At the DFT-PBEsol level, the band of the symmetric C-H stretch of CH3 bonded to O (3 modes per cell) at the reacting site before the step O-Hf(OMe)3* + H2O → O-Hf(OH)(OMe)2* + MeOH (earlier: Hf(OMe)4 monomer binds at O-H and loses OMe as MeOH) on hydroxylated (101) face of α-cristobalite SiO₂ with 4.9 OH nm⁻² present as single silanols (lateral cell size 1.6 nm²) (remark: not checked against measurements; rough, from few k-points) shows an in-plane IR intensity per cell (x + y) of 140 km/mol.